formula & symmetry & system & method & result \\
\hline
cubic Ru3Si7 & Im-3m, no. 229 & wavelength: 555, thickness: 200 & PBEsol & b* value -14; chroma √(a*² + b*²) 14; solar absorption efficiency of a flat surface 49 %; visible light transmittance of a film 200 nm thick 1 %; width of the hyperbolic energy window 0.00 eV; polarization contrast in reflectance at 555 nm 0 points \\
hexagonal Ag7Sn & P-6m2, no. 187 & wavelength: 633, thickness: 10 & PBEsol & b* value 5; chroma √(a*² + b*²) 6; solar absorption efficiency of a flat surface 20 %; visible light transmittance of a film 10 nm thick 32 %; width of the hyperbolic energy window 0.00 eV; polarization contrast in reflectance at 633 nm 3 points \\
Ta3Se & P4/nmm & wavelength: 633, thickness: 10 & r2SCAN & b* value 9; chroma √(a*² + b*²) 9; solar absorption efficiency of a flat surface 44 %; visible light transmittance of a film 10 nm thick 32 %; width of the hyperbolic energy window 0.01 eV; polarization contrast in reflectance at 633 nm 11 points \\
In3Se4 & R-3m & wavelength: 633, thickness: 10 & PBEsol & b* value -3; chroma √(a*² + b*²) 4; solar absorption efficiency of a flat surface 59 %; visible light transmittance of a film 10 nm thick 40 %; width of the hyperbolic energy window 0.63 eV; polarization contrast in reflectance at 633 nm 3 points \\
La4In2O & I4/mmm & wavelength: 633, thickness: 10 & PBEsol & b* value 5; chroma √(a*² + b*²) 5; solar absorption efficiency of a flat surface 44 %; visible light transmittance of a film 10 nm thick 33 %; width of the hyperbolic energy window 0.00 eV; polarization contrast in reflectance at 633 nm 10 points \\
filled skutterudite Fe4LaSb12 & - & wavelength: 633, thickness: 10 & r2SCAN & b* value -3; chroma √(a*² + b*²) 3; solar absorption efficiency of a flat surface 45 %; visible light transmittance of a film 10 nm thick 13 %; width of the hyperbolic energy window 0.00 eV; polarization contrast in reflectance at 633 nm 0 points \\
orthorhombic AlEr6Ga2 & Pnma, no. 62 & wavelength: 633, thickness: 10 & r2SCAN+rVV10 & b* value 5; chroma √(a*² + b*²) 5; solar absorption efficiency of a flat surface 43 %; visible light transmittance of a film 10 nm thick 25 %; width of the hyperbolic energy window 0.00 eV; polarization contrast in reflectance at 633 nm 8 points \\
Y2AgAl3 & Cm & wavelength: 633, thickness: 10 & PBEsol & b* value -2; chroma √(a*² + b*²) 2; solar absorption efficiency of a flat surface 44 %; visible light transmittance of a film 10 nm thick 27 %; width of the hyperbolic energy window 0.00 eV; polarization contrast in reflectance at 633 nm 10 points \\
SrPt6P2 & Pa-3 & wavelength: 394, thickness: 10 & r2SCAN & b* value 3; chroma √(a*² + b*²) 4; solar absorption efficiency of a flat surface 45 %; visible light transmittance of a film 10 nm thick 27 %; width of the hyperbolic energy window 0.00 eV; polarization contrast in reflectance at 394 nm 0 points \\
PrRe4Si2 & Cmmm & wavelength: 633, thickness: 10 & PBEsol & b* value -6; chroma √(a*² + b*²) 6; solar absorption efficiency of a flat surface 50 %; visible light transmittance of a film 10 nm thick 29 %; width of the hyperbolic energy window 0.00 eV; polarization contrast in reflectance at 633 nm 3 points \\
PdCd & P4/mmm & wavelength: 633, thickness: 10 & r2SCAN & b* value 5; chroma √(a*² + b*²) 6; solar absorption efficiency of a flat surface 31 %; visible light transmittance of a film 10 nm thick 39 %; width of the hyperbolic energy window 0.00 eV; polarization contrast in reflectance at 633 nm 19 points \\
hexagonal AlHf4N3 & P63/mmc, no. 194 & wavelength: 555, thickness: 200 & PBEsol & b* value 5; chroma √(a*² + b*²) 7; solar absorption efficiency of a flat surface 37 %; visible light transmittance of a film 200 nm thick 0.00 %; width of the hyperbolic energy window 0.00 eV; polarization contrast in reflectance at 555 nm 12 points \\
Rb2Sb3Te6 & C2/m & wavelength: 633, thickness: 10 & r2SCAN+rVV10 & b* value -1; chroma √(a*² + b*²) 2; solar absorption efficiency of a flat surface 61 %; visible light transmittance of a film 10 nm thick 23 %; width of the hyperbolic energy window 0.22 eV; polarization contrast in reflectance at 633 nm 13 points \\
monoclinic Cu4MnTe4 & C2/m, no. 12 & wavelength: 633, thickness: 10 & r2SCAN & b* value -4; chroma √(a*² + b*²) 4; solar absorption efficiency of a flat surface 59 %; visible light transmittance of a film 10 nm thick 48 %; width of the hyperbolic energy window 0.00 eV; polarization contrast in reflectance at 633 nm 5 points \\
trigonal Bi2LaMg2 & P-3m1, no. 164 & wavelength: 633, thickness: 10 & PBEsol & b* value 1; chroma √(a*² + b*²) 2; solar absorption efficiency of a flat surface 55 %; visible light transmittance of a film 10 nm thick 26 %; width of the hyperbolic energy window 0.30 eV; polarization contrast in reflectance at 633 nm 5 points \\
FeB-type TiSi & Pnma & wavelength: 633, thickness: 10 & r2SCAN & b* value 4; chroma √(a*² + b*²) 4; solar absorption efficiency of a flat surface 45 %; visible light transmittance of a film 10 nm thick 27 %; width of the hyperbolic energy window 0.00 eV; polarization contrast in reflectance at 633 nm 1 points \\
Ag2Au2In & C2/c & wavelength: 248, thickness: 10 & r2SCAN & b* value 11; chroma √(a*² + b*²) 11; solar absorption efficiency of a flat surface 19 %; visible light transmittance of a film 10 nm thick 38 %; width of the hyperbolic energy window 0.00 eV; polarization contrast in reflectance at 248 nm 3 points \\
tetragonal MgPd5Te & P4/mmm, no. 123 & wavelength: 500, thickness: 10 & r2SCAN & b* value 3; chroma √(a*² + b*²) 3.5; solar absorption efficiency of a flat surface 35 %; visible light transmittance of a film 10 nm thick 22 %; width of the hyperbolic energy window 0.00 eV; polarization contrast in reflectance at 500 nm 15 points \\
monoclinic Hf2Mn3Nb & P21/m, no. 11 & wavelength: 633, thickness: 10 & r2SCAN & b* value -1; chroma √(a*² + b*²) 1; solar absorption efficiency of a flat surface 42 %; visible light transmittance of a film 10 nm thick 17 %; width of the hyperbolic energy window 0.00 eV; polarization contrast in reflectance at 633 nm 3 points \\
trigonal Co3Ga2Ta & P-3m1, no. 164 & wavelength: 555, thickness: 200 & PBEsol & b* value 2; chroma √(a*² + b*²) 3; solar absorption efficiency of a flat surface 46 %; visible light transmittance of a film 200 nm thick 0.00 %; width of the hyperbolic energy window 0.00 eV; polarization contrast in reflectance at 555 nm 1 points \\
cubic NPd2Zr4 & Fd-3m, no. 227 & wavelength: 633, thickness: 10 & r2SCAN & b* value 3; chroma √(a*² + b*²) 8; solar absorption efficiency of a flat surface 47 %; visible light transmittance of a film 10 nm thick 34 %; width of the hyperbolic energy window 0.00 eV; polarization contrast in reflectance at 633 nm 0 points \\